First-principles data

| Crystal | System | Functional | Remark | Result |
|---|---|---|---|---|
| MeNCH2 adsorbed on hydroxylated α-Al2O3(0001), with 15.3 bridging OH per nm² | undissociated, 0.73 molecules/nm² | rev-vdW-DF2//r²SCAN+rVV10 | not checked against measurements | adsorption energy (negative if bound) -0.50 eV |
| Mo(CO)6 adsorbed on hydroxylated α-quartz SiO2(0001) with 9.7 geminal OH groups per nm² | undissociated, 0.70 molecules/nm² | RPBE-D3//r²SCAN+rVV10 | the same calculation in r2SCAN+rVV10 missed its lab check | adsorption energy (negative if bound) -0.48 eV |
| HCHO adsorbate on a bare silicon (100) substrate, p(2×2) buckled-dimer surface | undissociated, 0.85 molecules/nm² | ωB97M-V//r²SCAN+rVV10 | the same calculation in r2SCAN+rVV10 missed its lab check | adsorption energy (negative if bound) -2.71 eV |
| MoOCl4 adsorbed on the hydroxylated monoclinic HfO2 (-111) surface (2.3 terminal OH/nm² and 2.3 bridging OH/nm²) | undissociated, 0.76 molecules/nm² | ωB97M-V//r²SCAN+rVV10 | not checked against measurements; partly dissociated, with a bond stretched by over 18%; a bond of the surface opens | adsorption energy (negative if bound) -2.72 eV |
| atomic sulfur on Ru(0001) precovered with a monolayer of H at fcc hollow sites | 0.99 adsorbates per nm² | rev-vdW-DF2 | not checked against measurements | adsorption energy (negative if bound) -4.30 eV |
| SiMe3(NEt2) adsorbed on hydroxylated anatase TiO2(001), with 4.7 terminal OH per nm² | coverage 0.78 per nm², intact | HSE06-D3//r²SCAN+rVV10 | not checked against measurements; the real surface's reconstruction is left out; at best metastable, as a reacted form is lower in r2SCAN+rVV10 | adsorption energy (negative if bound) -0.91 eV |
| C2H6 on a (2×1)-O overlayer at threefold hollows on Mo(110), θ_O = 1/2 ML | undissociated, 0.89 molecules/nm² | rev-vdW-DF2 | not checked against measurements | adsorption energy (negative if bound) -0.27 eV |
| CF3CHCHC(CF3)O adsorbed on Al-terminated θ-CuAl2(001) | - | rev-vdW-DF2 | this method missed its lab check | adsorption energy (negative if bound) -3.29 eV; formation energy (against H2O(g), CH4(g), HF(g) and H2(g)) 6.32 eV |
| O2 on GaN(0001) terminated by a 3:1 mix of OH and H2O on the top Ga atoms | undissociated, 0.95 molecules/nm² | HSE06-D3//r²SCAN+rVV10 | not checked against measurements; the slab has an unscreened polarization field; the surface is metastable, as it has a lower form | adsorption energy (negative if bound) -0.10 eV |
| CH3CH2I/Rh(111) adsorption system | - | rev-vdW-DF2 | this method missed its lab check | adsorption energy (negative if bound) -1.34 eV; formation energy (against CH4(g), HI(g) and H2(g)) -0.11 eV |
| acetylacetone (enol) adsorbed on AlN(0001), with NH2 on three in four of the top Al atoms and NH3 on the rest | undissociated, 1.00 molecules/nm² | rev-vdW-DF2//r²SCAN+rVV10 | not checked against measurements; the slab has an unscreened polarization field | adsorption energy (negative if bound) -0.52 eV |
| CF4/(2×2)-O/Ir(111) with a quarter monolayer of fcc-site O | undissociated, 0.98 molecules/nm² | r²SCAN+rVV10 | not checked against measurements | adsorption energy (negative if bound) -0.30 eV |
| iPrOH adsorbed on 4H-SiC(0001), with one OH on each top Si atom | coverage 1.02 per nm², intact | HSE06-D3//r²SCAN+rVV10 | not checked against measurements; an idealized termination | adsorption energy (negative if bound) -0.57 eV |
| Cl2 adsorbed at the bare (010) face of β-Ga2O3 | undissociated, 0.73 molecules/nm² | ωB97M-V//r²SCAN+rVV10 | not checked against measurements; the surface is metastable, as it has a lower form; at best metastable, as a reacted form is lower in r2SCAN+rVV10 | adsorption energy (negative if bound) -0.56 eV |
| NH3 adsorbed on Ge(111), with one H on each top Ge atom | coverage 0.80 per nm², intact | r²SCAN+rVV10 | not checked against measurements | adsorption energy (negative if bound) -0.16 eV |
| CH3 adsorption complex on an isolated two-dimensional MoS2 single layer | undissociated, 0.72 molecules/nm² | rev-vdW-DF2//r²SCAN+rVV10 | not checked against measurements; the gap nearly closes, so it's sensitive to the cell and method | adsorption energy (negative if bound) -0.33 eV |